Calculated properties

[HSE] WTi2VC4 [P-1], Cr substituting for W, 1 in 4: DOS within ~0.4 eV of E_F = 0.253 states/eV per atom, spin polarisation in the vicinity of the Fermi level = -4.12 %, net magnetic moment of the simulation cell (spin only) = 3.611 Bohr magnetons, maximum local spin moment = 2.343 Bohr magnetons